First-principles data

Calculations on an F atom (bonded to Si of the surface; 2.0 Å below the adsorbate-free surface's top heavy atom) of reacted SF4 (split into F2S (with no bond to the surface) and 2 × F (on Si)) on Cl-terminated Si(100)-(2×1) (one Cl per dimer atom) (coverage 0.85 × 10¹⁴ cm⁻²) with PBEsol ΔSCF on r²SCAN+rVV10 geometries (remark: its lab check passed, but had no case like this; other products may be lower) yield a binding energy Eb of the fluorine 1s level with respect to the vacuum level of the surface without adsorbates (calibrated to one measured line) of 691.00 eV.
Calculations on an F atom (in C4F3; bonded to C; F-C 1.36 Å; one of 2 alike) of reacted hexafluorobutadiene (split into 3 × F (on La) and C4F3 (on La and O)) on bare hexagonal La2O3(0001) (coverage 0.83 per nm²) with HSE06 ΔSCF on r²SCAN+rVV10 geometries (remark: its lab check passed, but had no case like this; other products may be lower; a little less sure, as it converged slowly) yield a binding energy Eb of the fluorine 1s level with respect to the vacuum level of the surface without adsorbates (calibrated to one measured line) of 691.50 eV.
With HSE06 ΔSCF on r²SCAN+rVV10 geometries, we obtain for an F atom (bonded to C, and to Hf of the surface) of intact adsorbed CF4 on (001) facet of monoclinic-phase HfO2, fluorinated to 7.6 bridging F per nm² (coverage 0.95 × 10¹⁴ cm⁻²) (remark: its lab check passed, but had no case like this; one of several forms of this termination; the surface is metastable, as it has a lower form) a binding energy Eb of the fluorine 1s level with respect to the vacuum level of the surface without adsorbates (calibrated to one measured line) of 694.91 eV.
Calculations on a surface F atom (bonded to Al, and to Zn of the adsorbate; 0.1 Å below the adsorbate-free surface's top heavy atom; one of 3 alike) beside reacted ZnEt2 (split into C2H5Zn (on F) and C2H5 (on Al)) on AlN (0001) face with adsorbed fluorine (F/top-layer Al atomic ratio = 0.75) (coverage 1.00 × 10¹⁴ cm⁻²) with r²SCAN ΔSCF on r²SCAN+rVV10 geometries (remark: its lab check passed, but had no case like this; the slab has an unscreened polarization field; the slab's own field lowers the top's lines by roughly 0.55 eV against the substrate's; other products may be lower) yield a binding energy Eb of the fluorine 1s level with respect to the vacuum level of the surface without adsorbates (calibrated to one measured line) of 691.42 eV.
Calculations on an F atom (in C4F5; bonded to C, and to Si of the surface) of reacted octafluorocyclobutane (split into C4F5 (on N and Si) and 3 × F (on Si)) on bare (0001) face of beta-Si3N4 (coverage 0.67 × 10¹⁴ cm⁻²) with HSE06 ΔSCF on r²SCAN+rVV10 geometries (remark: its lab check passed, but had no case like this; the surface is metastable, as it has a lower form; other products may be lower) yield a binding energy Eb of the fluorine 1s level with respect to the vacuum level of the surface without adsorbates (calibrated to one measured line) of 693.51 eV.
With PBEsol ΔSCF on r²SCAN+rVV10 geometries, we obtain for an F atom (bonded to N; one of 3 alike) of intact adsorbed NF3 on hydroxylated monoclinic ZrO2(-111) surface (4.5 bridging OH/nm²) (coverage 0.75 × 10¹⁴ cm⁻²) (remark: its lab check passed, but had no case like this; at best metastable, as a reacted form is lower; less sure, as electrons probably drifted into a level that the hole pulls down) a binding energy Eb of the fluorine 1s level with respect to the vacuum level of the surface without adsorbates (calibrated to one measured line) of 693.22 eV.